Computed values

GeO [P2_12_12_1] | HSE06 | static dielectric constant: 12.7
HgCu2GeSe2S2 [C2] | r²SCAN | EPC constant λ at a p-type doping level of 0.1 holes/atom (r2SCAN): 0.28 | Allen–Dynes log-average phonon frequency (0.1 holes/atom, r2SCAN): 11.5 meV | anisotropic T_c at a doping of 0.1 holes per atom (r2SCAN): 0.0 K | r2SCAN T_c for p-type doping of 0.1 holes per atom: 0.0 K
Al3Mg2KSi2O10F2 [C2] | HSE06 | calculated E_g^dir: 6.95 eV
Zr8C4O3 [C2/m] | r²SCAN | intrinsic (phonon-limited) resistivity along the easy transport direction at 300 K: 39.29 uOhm cm